1. In-Zn-O in the amorphous phase (In:Zn at. ratio 1:3), metal atom (of those within 4 Å) whose 1s level changes most at an O vacancy (charge +2): HSE06 on r2SCAN geometries (remark: such values missed their lab check; a learned potential made the glass; some sites include a lasting rearrangement of the glass) size of the quadrupole coupling C_Q of ⁶⁷Zn (mean over 15 sites where that is Zn) 38.1 MHz, size of the quadrupole coupling C_Q of ⁶⁷Zn (lowest of 15 sites where that is Zn) 15.1 MHz, size of the quadrupole coupling C_Q of ⁶⁷Zn (highest of 15 sites where that is Zn) 57.7 MHz, scatter (1σ) of the size of the quadrupole coupling C_Q of ⁶⁷Zn (over 15 sites where that is Zn) 16.6 MHz, size of the quadrupole coupling C_Q of ⁶⁷Zn (mean over the 7 sites where it's bonded to 3 O) 54.3 MHz, size of the quadrupole coupling C_Q of ⁶⁷Zn (mean over the 8 sites where it's bonded to 4 O) 23.9 MHz
2. reduced-density amorphous InGaZnO4 (ρ = 5.24 g cm⁻³), nearest metal to an H on metal at an O vacancy holding two H (charge 0): LAK on r2SCAN geometries (remark: such values missed their lab check; a learned potential made the glass; most sites include a lasting rearrangement of the glass) size of the quadrupole coupling C_Q of ⁶⁷Zn (mean over 5 sites where that is Zn) 26.7 MHz, size of the quadrupole coupling C_Q of ⁶⁷Zn (lowest of 5 sites where that is Zn) 16.3 MHz, size of the quadrupole coupling C_Q of ⁶⁷Zn (highest of 5 sites where that is Zn) 34.5 MHz, scatter (1σ) of the size of the quadrupole coupling C_Q of ⁶⁷Zn (over 5 sites where that is Zn) 7.2 MHz
3. amorphous 10:1:1 indium-gallium-zinc oxide, metal atom (of those within 4 Å) whose 1s level changes most at interstitial H (charge +1): r2SCAN meta-GGA (remark: such values missed their lab check; a learned potential made the glass) size of the quadrupole coupling C_Q of ⁶⁷Zn (mean over 5 sites where that is Zn) 23.0 MHz, size of the quadrupole coupling C_Q of ⁶⁷Zn (lowest of 5 sites where that is Zn) 13.0 MHz, size of the quadrupole coupling C_Q of ⁶⁷Zn (highest of 5 sites where that is Zn) 36.2 MHz, scatter (1σ) of the size of the quadrupole coupling C_Q of ⁶⁷Zn (over 5 sites where that is Zn) 9.2 MHz
4. amorphous In-Ga-Zn oxide (In:Ga:Zn = 2:1:1), metal atom (of those within 4 Å) whose 1s level changes most at interstitial H (charge +1): LAK on r2SCAN geometries (remark: such values missed their lab check; a learned potential made the glass; some sites aren't minima in HSE06; some sites include a lasting rearrangement of the glass) size of the quadrupole coupling C_Q of ⁶⁷Zn (mean over 6 sites where that is Zn) 32.4 MHz, size of the quadrupole coupling C_Q of ⁶⁷Zn (lowest of 6 sites where that is Zn) 9.2 MHz, size of the quadrupole coupling C_Q of ⁶⁷Zn (highest of 6 sites where that is Zn) 52.3 MHz, scatter (1σ) of the size of the quadrupole coupling C_Q of ⁶⁷Zn (over 6 sites where that is Zn) 19.0 MHz